Calculated properties

Calculations on a ferroelectric Pca2_1 Hf0.5Zr0.5O2(111) film sandwiched between Ru(0001) electrodes under short-circuit conditions (6 cation planes thick, ordered alloy, hcp Ru strained to fit the film, abrupt single-domain model, polarization relative to cubic fluorite, Nb replacing the metal in the top electrode's first plane, P pointing away from the top interface) with HSE06 band edges on the r2SCAN+rVV10 line-up (remark: this method missed its lab check) yield an electron barrier (interface that the polarization points away from) of 1.39 eV, an electron barrier (interface that the polarization points toward) of 2.43 eV, a hole barrier (interface that the polarization points away from) of 4.37 eV and a hole barrier (interface that the polarization points toward) of 3.33 eV.

With PBEsol with a finer k-mesh on r2SCAN+rVV10 geometries, we obtain for a shorted capacitor of polar (Pca21) ZrO2 (001) between W(110) electrodes (10 cation planes thick, bcc W strained to fit the film, abrupt single-domain model, polarization counted from cubic fluorite) (remark: the same calculation in HSE06 missed its lab check) an electron barrier (interface that the polarization points away from) of 1.34 eV, an electron barrier (interface that the polarization points toward) of 1.63 eV, a hole barrier (interface that the polarization points away from) of 2.50 eV and a hole barrier (interface that the polarization points toward) of 2.20 eV.

Calculations on the TiN/o-Hf0.5Zr0.5O2/TiN stack in short circuit ((001)-oriented Pca2_1 film, Ti-terminated (111) electrodes) (single-domain ordered alloy with 8 cation layers, abrupt contacts to rock-salt TiN strained to the film's lattice, zero of polarization at cubic fluorite, polarized toward the top contact, where 1/6 O is added per outermost cation) with spin-polarized r2SCAN+rVV10 on geometries relaxed without spin (remark: the same calculation in HSE06 missed its lab check; sensitive to spin) yield an electron barrier (interface that the polarization points toward) of 0.75 eV.

With spin-polarized r2SCAN+rVV10 on geometries relaxed without spin, we obtain for a shorted capacitor of monoclinic (P21/c) Hf0.5Zr0.5O2 (001) between O-ended RuO2(100) electrodes (8 cation planes thick, ordered alloy, clamped to the polar phase's lattice, twofold axis a along the polar phase's long axis, rutile RuO2 strained to fit the film, abrupt single-domain model) (remark: the same calculation in HSE06 missed its lab check) an electron barrier (mean of both interfaces) of 2.75 eV and a hole barrier (mean of both interfaces) of 1.60 eV.